Simulation summary

tetragonal ordered Ge<sub>0.5</sub>Si<sub>0.5</sub>O<sub>2</sub> (space group P-42<sub>1</sub>m), (001) face, 5.6-Å-thick slab by SevenNet-l3i5 (machine-learned potential) → surface energy 0.75 J/m^2
cubic Cr<sub>4</sub>SnS<sub>8</sub> (space group F-43m), (001) face, 10.0-Å-thick slab by GGA-PBEsol → theoretical VBM–CBM gap 0.00 eV
monoclinic AgCu<sub>2</sub>AuSn<sub>2</sub> (space group C2/c), Mg<sub>Ag</sub>, 1-in-6 replacement by vdW-DF-cx → density of states within about 0.4 eV of the Fermi energy 0.335 states/eV per atom
tetragonal Ti<sub>3</sub>Fe<sub>2</sub>Al (space group P4/mmm) by r²SCAN → unit-cell edge length a 2.939 Å, lattice constant c 9.582 Å